Compound & Space group & Functional & Result & measured \\
\hline
tetragonal intermetallic MgZrRh & P4/nmm, #129 & r2SCAN & zz component of the Mg electric-field-gradient tensor in its principal axis system 0.17 ×10²¹ V/m²; quadrupole asymmetry parameter for magnesium 0.00; Mg quadrupolar coupling magnitude 0.801 MHz; highest NQR transition frequency for Mg 0.240 MHz; zz component of the Zr electric-field-gradient tensor in its principal axis system 3.80 ×10²¹ V/m²; quadrupole asymmetry parameter for zirconium 0.00 & - \\
Ru2Zn3 & P4132 & r2SCAN & unscreened free-carrier plasma energy ħω_p 2.46 eV; lowest-energy plasmon 14.73 eV; α_s (opaque sample) 42 %; visible light transmittance of a 10 nm film 16 %; average interband ε₂ between 800 and 2500 nm 36 & - \\
orthorhombic intermetallic Sr₂PtAu₃ & Pmm2, #25 & r2SCAN & density of states at the Fermi level with spin-orbit coupling 0.34 per eV per atom & - \\
monoclinic barium lanthanum manganese oxide (BaLa₄Mn₅O₁₅) & C2/m, #12 & HSE06 & maximum absolute local magnetic moment on Mn (atomic-sphere integration) 3.38 μ_B & - \\
orthorhombic K₃PtHS₂O₆Cl₂ & Cmc2₁, #36 & r2SCAN & per-atom electron population of the occupied K(3p) states 6.0; K 3p-band center vs. VBM (occupied states) -11.51 eV; per-atom electron population of the occupied Pt(5d) states 8.8; Pt 5d-band center vs. VBM (occupied states) -1.53 eV; per-atom electron population of the occupied H(1s) states 0.4; H 1s-band center vs. VBM (occupied states) -8.72 eV & - \\
tetragonal magnesium rhodium gallium germanide (Mg₂Rh₄GaGe) & P4/mmm, #123 & r2SCAN & average interband ε₂ between 800 and 2500 nm 20 & - \\
Ca3N2 & Pbcn & r2SCAN & ΔH_f -0.92 eV per atom & Ca3N2 (Ia-3): formation enthalpy -105 kcal/mol (298 K) \\
monoclinic sodium cadmium rhodium oxide (Na₂CdRh₂O₆) & C2/m, #12 & r2SCAN & Curie temp. 176 K; magnetic transition temperature from mean-field theory (MFT) 348 K; Weiss temperature θ_W 348 K; spin-wave bandwidth 348 meV & - \\
tetragonal intermetallic MgNb₄Ir₅ & P4/mmm, #123 & r2SCAN & 11 component of the elastic stiffness tensor in Voigt notation 351 GPa; 12 component of the elastic stiffness tensor in Voigt notation 158 GPa; 13 component of the elastic stiffness tensor in Voigt notation 180 GPa; 33 component of the elastic stiffness tensor in Voigt notation 339 GPa; 44 component of the elastic stiffness tensor in Voigt notation 124 GPa; 66 component of the elastic stiffness tensor in Voigt notation 66.6 GPa & - \\
Sr2NiIr2 & Immm & r2SCAN & mean Bader effective charge Q_B of Sr 1.31 e; mean Bader effective charge Q_B of Ni -0.32 e; mean Bader effective charge Q_B of Ir -1.15 e & - \\
C15 HfZn₂ & Fd3̄m, #227 & r2SCAN & zz component of the Hf electric-field-gradient tensor in its principal axis system 0.00 ×10²¹ V/m²; zz component of the Zn electric-field-gradient tensor in its principal axis system 3.46 ×10²¹ V/m²; quadrupole asymmetry parameter for zinc 0.00; Zn quadrupolar coupling magnitude 10.2 MHz; highest NQR transition frequency for Zn 3.06 MHz & - \\
orthorhombic intermetallic VRh₂Cu & Pmmn, #59 & r2SCAN & average interband ε₂ between 800 and 2500 nm 54 & - \\
MgAg & Pnma & r2SCAN & zz component of the Mg electric-field-gradient tensor in its principal axis system 0.34 ×10²¹ V/m²; quadrupole asymmetry parameter for magnesium 0.01; Mg quadrupolar coupling magnitude 1.65 MHz; highest NQR transition frequency for Mg 0.495 MHz; zz component of the Ag electric-field-gradient tensor in its principal axis system -2.58 ×10²¹ V/m²; quadrupole asymmetry parameter for silver 0.73 & - \\
orthorhombic intermetallic CaNiIn₄ & Cmcm, #63 & r2SCAN & 11 component of the elastic stiffness tensor in Voigt notation 109 GPa; 12 component of the elastic stiffness tensor in Voigt notation 31.1 GPa; 13 component of the elastic stiffness tensor in Voigt notation 50.9 GPa; 22 component of the elastic stiffness tensor in Voigt notation 110 GPa; 23 component of the elastic stiffness tensor in Voigt notation 43.0 GPa; 33 component of the elastic stiffness tensor in Voigt notation 86.4 GPa & - \\
tetragonal scandium hafnium nitride (ScHf₄N₄) & I4/m, #87 & r2SCAN & per-atom electron population of the occupied Sc(3d) states 1.8; occupied Sc 3d band center relative to the Fermi level -2.53 eV; per-atom electron population of the occupied Hf(5d) states 2.5; occupied Hf 5d band center relative to the Fermi level -3.95 eV; per-atom electron population of the occupied N(2p) states 4.1; occupied N 2p band center relative to the Fermi level -5.63 eV & - \\
monoclinic strontium palladium phosphide (SrPd₈P₂) & C2/m, #12 & r2SCAN & per-atom electron population of the occupied Pd(4d) states 9.3; occupied Pd 4d band center relative to the Fermi level -2.98 eV; per-atom electron population of the occupied P(3p) states 3.5; occupied P 3p band center relative to the Fermi level -5.05 eV & - \\
La3Ni2Pt13 & P6/mmm & r2SCAN & average volume per atom 18.1 A^3/atom & - \\
monoclinic cesium dysprosium molybdenum oxide (CsDyMo₂O₈) & P2/c, #13 & r2SCAN & 44 component of the elastic stiffness tensor in Voigt notation 17.8 GPa; 55 component of the elastic stiffness tensor in Voigt notation 9.1 GPa; 66 component of the elastic stiffness tensor in Voigt notation 12.5 GPa; 15 component of the elastic stiffness tensor in Voigt notation 5.4 GPa; 25 component of the elastic stiffness tensor in Voigt notation 2.1 GPa; 35 component of the elastic stiffness tensor in Voigt notation -3.1 GPa & - \\
monoclinic thallium bismuth iron oxide (Tl₂BiFeO₆) & C2/c, #15 & r²SCAN+U & magnitude of the spin contribution to the iron magnetic moment in the presence of SOC 3.98 μ_B & - \\
LaAlSn & P-6m2 & r2SCAN & real dielectric function ε_1(633 nm) -1.8; imaginary relative permittivity (2nk) at 633 nm 14 & - \\
monoclinic intermetallic Mg₄Au₂Ga₅ & P2/m, #10 & r2SCAN & average volume per atom 18.3 A^3/atom & - \\
Y3Ir2Pd & P4/mmm & r2SCAN & per-atom electron population of the occupied Y(4d) states 2.1; occupied Y 4d band center relative to the Fermi level -2.87 eV; per-atom electron population of the occupied Ir(5d) states 8.1; occupied Ir 5d band center relative to the Fermi level -2.69 eV; per-atom electron population of the occupied Pd(4d) states 9.3; occupied Pd 4d band center relative to the Fermi level -3.39 eV & - \\
orthorhombic nickel indium zirconium selenide (NiInZrSe₃) & Cmcm, #63 & HSE06 & theoretical E_g^dir 0.51 eV & - \\
orthorhombic calcium bismuth chromium oxide (CaBiCr₂O₆) & Pmn2₁, #31 & r²SCAN+U & average volume per atom 11.1 A^3/atom & - \\